Calculated properties

formula; symmetry; case; method; remark; ²⁹Si a_iso [MHz]; A_dip(²⁹Si) (A∥ = A_iso + 2A_dip) [MHz]
Si (silicon); -; (Se(Si) + As(Si)) complex, charge 0, spin 1/2, about C3v symmetry, nucleus: Si with 4 Si at 2.36 Å, 5.81 Å from the atom with the most spin, mean of 6 alike; HSE; "probably depends on the cell's size; the isotropic part lacks core polarization"; -20.4; -0.49
4H-silicon carbide; P6_3mc; (Cl(C) + As(Si)) complex, 4H polytype, charge -1, spin 1/2, on the hexagonal site of C and the hexagonal site of Si, about C1 symmetry, nucleus: Si with 4 C at 1.88 to 1.89 Å, 2.66 Å from the atom with the most spin; HSE; the isotropic part lacks core polarization; -16.3; -1.81